compound  space group  case  functional  result
Ga2Sb4O8S  P-421c  -  r2SCAN+rVV10  net magnetic moment μ 0.00 Bohr magnetons per atom
tetragonal Ag3TaTe4  I-42m  H interstitial  the study of a defect (r2SCAN, against HSE06's band edges)  defect formation enthalpy at mid-gap E_F under the growth conditions most favourable to the defect 1.47 eV
fergusonite YNbO4  C2/c  ion: Cu, by: interstitial, directions: 1  a search for hops corrected in HSE06 (with a learned potential, which alone relaxed some or all structures)  copper interstitial migration energy along the most favorable pathway (HSE06) 1.07 eV
tetragonal AcOI  P4/nmm  (001) surface plane  r2SCAN+rVV10  ionisation energy 6.84 eV